Computed values

At the optB86b-vdW level, a 4-layer stack of WSe2 in AbA BcB AbA BcB stacking (sites lettered from the bottom, anions in capitals) (remark: not checked against measurements) shows a mean on-site electrostatic potential of layer 2 with respect to that of layer 1 (layers labeled from the bottom) of -39.1 mV, a mean on-site electrostatic potential of layer 3 with respect to that of layer 2 (layers labeled from the bottom) of 47.4 mV and a mean on-site electrostatic potential of layer 4 with respect to that of layer 3 (layers labeled from the bottom) of -57.1 mV.
At the rev-vdW-DF2 level, a 4-layer stack of BN in Ab Ba Ab Ba stacking (stacking notation starts at the bottom, capitals mark anions) (remark: not checked against measurements) shows a mean on-site electrostatic potential of layer 2 with respect to that of layer 1 (layers labeled from the bottom) of 28.6 mV, a mean on-site electrostatic potential of layer 3 with respect to that of layer 2 (layers labeled from the bottom) of -0.1 mV and a mean on-site electrostatic potential of layer 4 with respect to that of layer 3 (layers labeled from the bottom) of -28.6 mV.
According to DFT (LDA), a 5-layer stack of MoS2 in AbA BcB CaC AcA CaC stacking (stacking notation starts at the bottom, capitals mark anions) (remark: not checked against measurements) has a mean on-site electrostatic potential of layer 2 with respect to that of layer 1 (layers labeled from the bottom) of -68.5 mV, a mean on-site electrostatic potential of layer 3 with respect to that of layer 2 (layers labeled from the bottom) of -83.8 mV, a mean on-site electrostatic potential of layer 4 with respect to that of layer 3 (layers labeled from the bottom) of -2.6 mV and a mean on-site electrostatic potential of layer 5 with respect to that of layer 4 (layers labeled from the bottom) of -13.0 mV.
At the r²SCAN+rVV10 level, an 8-layer stack of H-MoTe2 in AbA BcB CaC AbA BcB CaC AbA BcB stacking (stacking notation starts at the bottom, capitals mark anions) (remark: not checked against measurements) shows a mean on-site electrostatic potential of layer 2 with respect to that of layer 1 (layers labeled from the bottom) of -44.3 mV, an interlayer charge transfer (electrons moving from layer 1 up to layer 2) of 1.43 ×10¹² cm⁻², a mean on-site electrostatic potential of layer 3 with respect to that of layer 2 (layers labeled from the bottom) of -52.5 mV, an interlayer charge transfer (electrons moving from layer 2 up to layer 3) of 1.56 ×10¹² cm⁻², a mean on-site electrostatic potential of layer 4 with respect to that of layer 3 (layers labeled from the bottom) of -52.9 mV and an interlayer charge transfer (electrons moving from layer 3 up to layer 4) of 1.57 ×10¹² cm⁻².
At the rev-vdW-DF2 with spin-orbit coupling level, a 5-layer stack of WS2 in AbA CaC BcB CbC BaB stacking (stacking notation starts at the bottom, capitals mark anions) (remark: not checked against measurements) shows a mean on-site electrostatic potential of layer 2 with respect to that of layer 1 (layers labeled from the bottom) of 68.5 mV, a mean on-site electrostatic potential of layer 3 with respect to that of layer 2 (layers labeled from the bottom) of 60.1 mV, a mean on-site electrostatic potential of layer 4 with respect to that of layer 3 (layers labeled from the bottom) of -0.1 mV and a mean on-site electrostatic potential of layer 5 with respect to that of layer 4 (layers labeled from the bottom) of -67.7 mV.